{"compound": "MnSe3V", "space_group": "P2_1/m", "method": "TM", "remark": "doubtful: it includes the strain energy of another functional's geometry", "formation energy [eV per atom]": -0.65}